Calculated properties

Within LDA on r2SCAN geometries, the γ-line for a rigid shift of 1/2[1-10] on the (111) plane of BN (space group F-43m) (shuffle plane, p-type with a carrier density of 10×10²⁰ cm⁻³) (remark: not checked against measurements) is found to have an unstable SFE with out-of-plane relaxation only of 7133 mJ/m². Within LDA on r2SCAN geometries, the γ-line for a rigid shift of 1/3[1-100] on the (0001) plane of Ti (space group P6_3/mmc) (2% in-plane biaxial compression) (remark: not checked against measurements) is found to have an unstable SFE with out-of-plane relaxation only of 372 mJ/m² and a generalized stacking fault energy (GSFE) at the end of the slip path, relaxed only normal to the fault plane of 318 mJ/m². Within HSE06 on r2SCAN geometries, the γ-line for a rigid shift of 1/2[1-10] on the (110) plane of GaSb (space group F-43m) (remark: not checked against measurements; the cell has little or no gap) is found to have a γ_usf, relaxed parallel as well as perpendicular to the slip plane of 1212 mJ/m². Slip on (110) with slip vector [001] in RuTi (space group Pm-3m) was studied in RPBE on r2SCAN geometries (remark: not checked against measurements), where its unstable SFE with out-of-plane relaxation only equals 1955 mJ/m². The γ-line for a rigid shift of 1/2[110] on the (001) plane of Ir (space group Fm-3m) was studied in r2SCAN (remark: not checked against measurements), where its unstable SFE with out-of-plane relaxation only equals 1152 mJ/m², its normalised shear displacement at the peak of the γ-line, out-of-plane relaxation only equals 0.35 and its maximum restoring stress, relaxation along the plane normal only equals 21.51 GPa. Within LDA on r2SCAN geometries, the γ-line for a rigid shift of 1/3[01-1-1] on the (01-12) plane of Ga2O3 (space group R-3c) (cut between adjacent atomic planes with a spacing of 1.43 Å) (remark: not checked against measurements) is found to have an unstable SFE with out-of-plane relaxation only of 3601 mJ/m². The γ-line for a rigid shift of 1/3[-12-10] on the (10-10) plane of Re (space group P6_3/mmc) (3% tensile strain normal to the plane, including the work done against the constant normal stress) was studied in r2SCAN (remark: not checked against measurements), where its unstable SFE with out-of-plane relaxation only equals 637 mJ/m², its normalised shear displacement at the peak of the γ-line, out-of-plane relaxation only equals 0.3 and its maximum restoring stress, relaxation along the plane normal only equals 12.97 GPa. Within PBEsol on r2SCAN geometries, slip by 1/3[1-100] on (0001) in InN (space group P63mc) (in the glide set, with 2×10²⁰ free electrons per cm³) (remark: not checked against measurements) is found to have an unstable SFE with out-of-plane relaxation only of 1394 mJ/m² and a generalized stacking fault energy (GSFE) at the end of the slip path, relaxed only normal to the fault plane of 67.5 mJ/m². The γ-line for a rigid shift of 1/3[1-100] on the (0001) plane of Zr (space group P6_3/mmc) (3% compressive strain normal to the plane, including the work done against the constant normal stress) was studied in PBEsol on r2SCAN geometries (remark: not checked against measurements), where its unstable SFE with out-of-plane relaxation only equals 249 mJ/m² and its generalized stacking fault energy (GSFE) at the end of the slip path, relaxed only normal to the fault plane equals 199 mJ/m². Within HSE06 on r2SCAN geometries, the γ-line for a rigid shift of 1/2[1-10] on the (111) plane of CdS (space group F-43m) (shuffle-set slip) (remark: not checked against measurements) is found to have an unstable SFE with out-of-plane relaxation only of 597 mJ/m². The γ-line for a rigid shift of 1/2[1-10] on the (111) plane of AlAs (space group F-43m) (shuffle plane, p-type with a carrier density of 10×10²⁰ cm⁻³) was studied in r2SCAN (remark: not checked against measurements), where its γ_usf, relaxed parallel as well as perpendicular to the slip plane equals 1076 mJ/m² and its fraction of the full slip at which the generalized stacking fault energy peaks, also relaxed laterally equals 0.5. Within r2SCAN, slip by 1/2[1-10] on (111) in ZnTe (space group F-43m) (in the shuffle set, under 2% compressive biaxial strain in the plane) (remark: not checked against measurements) is found to have an unstable SFE with out-of-plane relaxation only of 748 mJ/m², a normalised shear displacement at the peak of the γ-line, out-of-plane relaxation only of 0.5 and a maximum restoring stress, relaxation along the plane normal only of 5.96 GPa. Slip by 1/3[-1100] on (0001) in SiC (space group P63mc) (4H polytype, in the glide set, under 3% tensile strain along the plane's normal, counting the work against that constant stress) was studied in PBEsol on r2SCAN geometries (remark: not checked against measurements), where its unstable SFE with out-of-plane relaxation only equals 2798 mJ/m² and its generalized stacking fault energy (GSFE) at the end of the slip path, relaxed only normal to the fault plane equals 16.6 mJ/m². Slip by 1/2[1-10] on (111) in GaAs (space group F-43m) (in the shuffle set, under 3% tensile strain along the plane's normal, counting the work against that constant stress) was studied in r2SCAN (remark: not checked against measurements), where its γ_usf, relaxed parallel as well as perpendicular to the slip plane equals 1240 mJ/m² and its fraction of the full slip at which the generalized stacking fault energy peaks, also relaxed laterally equals 0.5. The γ-line for a rigid shift of 1/2[1-10] on the (111) plane of SZn (space group F-43m) (shuffle plane, p-type with a carrier density of 2×10²⁰ cm⁻³) was studied in PBEsol on r2SCAN geometries (remark: not checked against measurements), where its unstable SFE with out-of-plane relaxation only equals 933 mJ/m². The γ-line for a rigid shift of 1/3[2-1-10] on the (0001) plane of BeO (space group P6_3mc) (shuffle-set slip) was studied in HSE06 on r2SCAN geometries (remark: not checked against measurements), where its unstable SFE with out-of-plane relaxation only equals 2950 mJ/m².